Cu2Ti3Sb(PO4)6 (space group R3) by r2SCAN+U → net spin moment 0.03 Bohr magnetons per atom
LiSrP (space group P63/mmc) by r2SCAN meta-GGA → B/G ratio 1.20, longitudinal acoustic velocity 5.68 km s⁻¹, transverse sound velocity 3.57 km s⁻¹, average sound velocity 3.93 km s⁻¹, Debye characteristic temperature 416 K, minimum phonon thermal conductivity 0.90 W/m-K
Hf3Zr3CuSb2 (space group P-62m) by r2SCAN meta-GGA → atomic volume 21.2 Å³ per atom
Na2Lu3(TeO3)4I3 (space group P2/c) by r2SCAN meta-GGA → r²SCAN energy gap without spin-orbit interaction 2.51 eV
CaFeSi4O10 (space group P4/ncc) by r2SCAN+U → electron eff. mass (ab plane) 1.5 m_0, electron m* (∥ c) 1.8 m_0
Mg3Al2 (space group Cmmm) by r2SCAN meta-GGA → Drude plasma frequency 8.48 eV, vF,rms 11.6 ×10⁵ m/s, ρλ 8.50 ×10⁻¹⁶ Ω m², minimum plasma frequency 8.29 eV, highest plasma frequency ωp in any direction 8.77 eV, ρ × λ (best axis) 7.76 ×10⁻¹⁶ Ω m²
BaPd4Au8 (space group I4/mmm) by r2SCAN meta-GGA → electric field gradient Vzz at Ba 1.57 ×10²¹ V/m², η of the EFG at Ba 0.00, unsigned quadrupole coupling constant (QCC) of Ba 8.93 MHz, frequency of the uppermost Ba NQR line 4.47 MHz, electric field gradient Vzz at Pd -5.46 ×10²¹ V/m², η of the EFG at Pd 0.71
KYb(CO3)2 (space group C2/c) by r2SCAN shifted to the HSE06 gap → n(589 nm) at 18° from c 1.55, RI at 589 nm (vibration direction 38° from a) 1.67, nb(589 nm) 1.70